Computed values

| Formula | Symmetry | Case | Functional | Remark | Result | experimental value |
|---|---|---|---|---|---|---|
| Al2InBN4 | P-42m, tetragonal | point defect Ti_In, substituted fraction x = 1/8 | MACE-MPA-0 (machine-learned potential) | - | substitution energy -4.29 eV | - |
| B20 FeSi | - | point defect Sn_Fe, dopant: Sn, 3.12% | AK13 | - | theoretical gap between filled and empty levels 0.000 eV | - |
| Mn3VTe8 | - | sheet | DFT (r2SCAN) | - | work function 5.01 eV | - |
| Ti4GaSn | P-6m2 | (11-20) surface, 6.9 Å film | hybrid DFT (HSE06) | doubtful: it includes the strain energy of another functional's geometry | surface energy 1.78 J/m2 | - |
| AgNa2P | Cmcm, orthorhombic | point defect H_i^{×}, 32-atom cell, chemical potentials of the pure elements | rev-vdW-DF2 | doubtful: it includes the strain energy of another functional's geometry | defect formation energy 0.78 eV | - |
| TlMg2 | P-62m, hexagonal | - | DFT (r2SCAN) | - | lattice constant a 8.125 Å; lattice constant c 3.631 Å; density 6.071 g/cm³; mean distance to the nearest neighbour 2.970 Å; shortest distance between two atoms 2.931 Å | a = 8.083, c = 3.68 Å (Fe2P type, powder, Guinier X-ray diffraction); TlMg2 (Fe2P type, P-62m): density 6.05 g/cm³ (powder, X-ray density) |
| ThSi2-type YSi2 | I41/amd | Pt substituting for Si, 1 in 20 | hybrid DFT (HSE06) | - | substitution energy -3.66 eV | - |
| spinel Ga2ZnO4 | Fd-3m, cubic | point defect Zr_Ga, substituted fraction x = 1/8 | r²SCAN+D3(BJ) | - | substitution energy -1.36 eV | - |
| Cu5Ni4Co | C2/m, monoclinic | (100) face, thickness t = 6.2 Å | MACE-MPA-0 (machine-learned potential) | - | surface energy 1.88 J/m2 | - |
| ZnAgPd2 | Fm-3m, cubic | - | vdW-DF2 | - | density of states within about 0.4 eV of the Fermi level 0.277 states/eV per atom | - |
| Cd2Mg2STe3 | Cm, monoclinic | (010) face, thickness t = 4.4 Å | TASK | - | ionization energy 6.14 eV | - |
| TiZrHf4N4O6 | Cm, monoclinic | - | MACE-MPA-0+D3(BJ) (machine-learned potential) | - | volume 13.7 Å³/atom | - |